Computed values

* PbSnSeTe (Pmm2), +1.2% (001) biaxial strain: r²SCAN energy relative to the unstrained cell 2.285 meV/atom, mean in-plane stress, positive in tension 0.998 GPa
* NpCo2 (Fd-3m), +1.5% (001) biaxial strain: LDA (remark: doubtful) energy relative to the unstrained cell 4.076 meV/atom, mean in-plane stress, positive in tension 3.291 GPa
* beta-Bi2O3, +1% (001) biaxial strain: PET-OMAD-S (machine-learned potential) energy relative to the unstrained cell 0.612 meV/atom, mean in-plane stress, positive in tension 0.574 GPa
* Si5Ge3Sn2 (Cm), +0.75% strain applied along the [001] axis: PBEsol energy relative to the unstrained cell 0.519 meV/atom, uniaxial stress, positive in tension 1.020 GPa